First-principles data

## Ge3Sb2SeTe5 [Cm], neutral Ge vacancy (site 1 of 3), 33-atom cell, from the pure elements
HSE06 results
remark: doubtful: it includes the strain energy of another functional's geometry
ΔEf: 0.29 eV

## CaRhZn [C2/m], neutral rhodium on the zinc site, 36-atom cell, from the pure elements
PBEsol results
remark: doubtful: it relaxed to a cell whose proportions differ from the given one's by over 8%
ΔEf: 0.05 eV

## Ca2PtPd3Al4 [P-4m2], neutral interstitial carbon, 30-atom cell, from the pure elements
HSE06 results
remark: doubtful: it includes the strain energy of another functional's geometry
ΔEf: 2.44 eV

## Fe2CoNi5 [Pbam], neutral nickel on the cobalt site, 32-atom cell, from the pure elements
PBEsol results
ΔEf: -0.08 eV

## Ga6P4AsSb [P3m1], neutral phosphorus vacancy (site 4 of 4), 36-atom cell, from the pure elements
MACE-MPA-0 (machine-learned potential) results
ΔEf: 2.86 eV

## Ge15Si [Fmm2], neutral germanium vacancy (site 3 of 5), 32-atom cell, Ge-rich
SCAN results
remark: doubtful: it includes the strain energy of another functional's geometry
ΔEf: 2.85 eV

## In5Ga2As7 [R3m], neutral arsenic vacancy (site 3 of 7), 42-atom cell, from the pure elements
TM results
remark: doubtful: it includes the strain energy of another functional's geometry
ΔEf: 2.29 eV

## Pb6SSe3Te2 [P4mm], neutral sulfur on the selenium site (site 3 of 3), 24-atom cell, from the pure elements
PET-OMat-S (machine-learned potential) results
ΔEf: 0.14 eV